amorphous SiO2 with 4.1 OH per nm², etch step (*O)3SiF + HCl(g) + NH3(g) → (*O)2SiClF + *OH + NH3(g) (HCl breaking the Si-O back bond, with NH3 as the proton's relay), at the Si that starts bonded to F at 1.58, O at 1.60, O at 1.61 and O at 1.63 Å, whose 1.63 Å bond breaks, 1.45 nm² cell / transition-state theory on r²SCAN+rVV10 (remark: this method missed its lab check on barriers; a higher saddle may lie on the way; a proton is already shared or passed in the adsorbed state; one patch of a glass that a learned potential made; one site of one small amorphous model; the reference surface relaxed to a lower form; the saddle covers only a later part of the step; the surface is metastable, as it has a lower form) / log10(k/s⁻¹) for barrier crossing from the adsorbed state at 25 °C: -11.6 / log10(k/s⁻¹) for barrier crossing from the adsorbed state at 250 °C: -1.2 / log10(k/s⁻¹) for barrier crossing from the adsorbed state at 600 °C: 4.4
β-Si3N4(0001) with a mixed termination of 6.0 OH nm⁻² and 6.0 NH nm⁻², etch step (*N)SiF3 + HF(g) + H2O(g) → *NH + H2O(g) + SiF4(g) (HF breaking the last Si-N back bond, with H2O as the proton's relay; once the site has reacted with 2 HF), cell area 1.50 nm² / transition-state theory on HSE06-D3(BJ)//r²SCAN+rVV10 (remark: r2SCAN+rVV10 missed its lab check on barriers; the adsorbed state has already changed a bond; the reference surface relaxed to a lower form; the surface is metastable, as it has a lower form) / log10(k/s⁻¹) for barrier crossing from the adsorbed state at 25 °C: -11.8 / log10(k/s⁻¹) for barrier crossing from the adsorbed state at 250 °C: -1.8 / log10(k/s⁻¹) for barrier crossing from the adsorbed state at 600 °C: 3.5
Ge(100)-(2×1), SH + H on every dimer, non-alternating (all SH on the same side of the dimer row), reaction S-H* + Si2Cl6 → S-Si(SiCl3)Cl2* + HCl (first ligand exchange; SiCl3 = trichlorosilyl), 1.28 nm² supercell / transition-state theory on rev-vdW-DF2//r²SCAN+rVV10 (remark: r2SCAN+rVV10 missed its lab check on barriers) / log10(k/s⁻¹) from the adsorbed state at 300 °C: 4.5 / log10(k/s⁻¹) from the adsorbed state at 400 °C: 5.6
H/Si0.5Ge0.5(100)-(2×1) at a coverage of one H on each dimer atom, etch step (*GeH)(*Si)2Si(OH) + H2O(g) + H2O(g) → (*Si)2Si(OH)2 + *GeH2 + H2O(g) (H2O breaking the Si-Ge dimer bond, with a second H2O as the proton's relay), attack on the 2.47 Å bond of Si, initial distances to O, Si, Si and Ge of 1.66, 2.35, 2.36 and 2.47 Å respectively, 1.22 nm² slab cell / transition-state theory on RPBE//r²SCAN+rVV10 (remark: r2SCAN+rVV10 missed its lab check on barriers; one random arrangement of the alloy; the saddle may be that of another motion) / log10(k/s⁻¹) for barrier crossing from the adsorbed state at 25 °C: -11.3 / log10(k/s⁻¹) for barrier crossing from the adsorbed state at 250 °C: -1.7
otherwise hydrogen-terminated Si(001)-2×1 surface, reaction SnH3* + H* → SnH2* + H2(g) (elimination from an adsorbed fragment; the group's H leaves with the other site's H) at the two atoms of one dimer (Si-SnH3 and Si-H), cell area 2.36 nm² / transition-state theory on HSE06-D3(BJ)//r²SCAN+rVV10 (remark: not checked against measurements) / decadic logarithm of the unimolecular rate constant in s⁻¹ for barrier crossing at 400 °C: -1.2 / decadic logarithm of the unimolecular rate constant in s⁻¹ for barrier crossing at 600 °C: 2.4 / decadic logarithm of the unimolecular rate constant in s⁻¹ for barrier crossing at 800 °C: 4.6 / decadic logarithm of the unimolecular rate constant in s⁻¹ for barrier crossing at 1000 °C: 6.2
bare HfO2(-111) in the monoclinic phase, reaction TiCl3* → TiCl2* + Cl* (further dissociation; following TiCl4 → TiCl3* + Cl*; the grafted Ti is bonded to two O of the surface), 1.31 nm² supercell / transition-state theory on rev-vdW-DF2//r²SCAN+rVV10 (remark: not checked against measurements) / common logarithm of the reaction rate constant over the barrier (s⁻¹) at T = 100 °C: 11.4 / common logarithm of the reaction rate constant over the barrier (s⁻¹) at T = 200 °C: 11.6 / common logarithm of the reaction rate constant over the barrier (s⁻¹) at T = 300 °C: 11.7 / common logarithm of the reaction rate constant over the barrier (s⁻¹) at T = 400 °C: 11.8
clean a-InGaZnO4 slab, reaction SiH(NMe2)3 → SiH(NMe2)2* + NMe2* (dissociative adsorption), cell area 1.16 nm² / transition-state theory on rev-vdW-DF2//r²SCAN+rVV10 (remark: r2SCAN+rVV10 missed its lab check on barriers; a higher saddle may lie on the way; one patch of a glass that a learned potential made) / log10(k/s⁻¹) from the adsorbed state at 100 °C: -2.8 / log10(k/s⁻¹) from the adsorbed state at 200 °C: 0.4 / log10(k/s⁻¹) from the adsorbed state at 300 °C: 2.6 / log10(k/s⁻¹) from the adsorbed state at 400 °C: 4.1
hydroxyl-covered α-Al2O3(0001) surface bearing 15.3 bridging OH groups nm⁻², reaction O-H* + (O)2BCl* → (O)3B* + HCl (later ligand exchange; following O-H* + BCl3 → O-BCl2* + HCl and then O-H* + O-BCl2* → (O)2BCl* + HCl; the grafted B is bonded to two O and one OH of the surface), 1.37 nm² supercell / transition-state theory on RPBE//r²SCAN+rVV10 (remark: r2SCAN+rVV10 missed its lab check on barriers) / common logarithm of the reaction rate constant over the barrier (s⁻¹) at T = 100 °C: 11.0 / common logarithm of the reaction rate constant over the barrier (s⁻¹) at T = 200 °C: 11.4 / common logarithm of the reaction rate constant over the barrier (s⁻¹) at T = 300 °C: 11.7 / common logarithm of the reaction rate constant over the barrier (s⁻¹) at T = 400 °C: 11.9
clean InAs(001)-β2(2×4), reaction Ga(C2H5)3(g) → Ga(C2H5)2* + C2H5* (dissociative adsorption) at the two atoms of one dimer (bare As and bare As), the dimer is a top one, 2.96 nm² cell / transition-state theory on r²SCAN+rVV10 (remark: this method missed its lab check on barriers) / log10(k/s⁻¹) from the adsorbed state at 400 °C: 4.3 / log10(k/s⁻¹) from the adsorbed state at 550 °C: 5.8 / log10(k/s⁻¹) from the adsorbed state at 700 °C: 6.9
clean tantalum (110) surface, reaction NH2* → NH* + H* (ligand's decomposition on a metal; following NH3 → NH2* + H), 1.23 nm² supercell / transition-state theory on r²SCAN+rVV10 (remark: not checked against measurements) / common logarithm of the reaction rate constant over the barrier (s⁻¹) at T = 100 °C: 11.5 / common logarithm of the reaction rate constant over the barrier (s⁻¹) at T = 200 °C: 11.7 / common logarithm of the reaction rate constant over the barrier (s⁻¹) at T = 300 °C: 11.7 / common logarithm of the reaction rate constant over the barrier (s⁻¹) at T = 400 °C: 11.8